Task: estimate the DFT (PBEsol) result for hexagonal CuK5Se3 (P-62m) (under biaxial strain of +0.75% in the (0001) plane).
Answer: lattice constant a 8.704 Å, lattice constant c 4.835 Å, density 2.596 g/cm³, mean distance to the nearest neighbour 2.870 Å, shortest distance from Se to its first shell of neighbours 2.399 Å and longest distance from Se to its first shell of neighbours 2.399 Å